Calculated properties

MnFeCo3Ni3 [Cccm] by HSE06 (remark: doubtful: it includes the strain energy of another functional's geometry) -> energy of formation -0.14 eV/atom
Cs4Pd2Te3Se [C2/m], Cm ordering, 0% unlike pairs by optB88-vdW (remark: doubtful: it includes the strain energy of another functional's geometry) -> energy of formation -0.88 eV/atom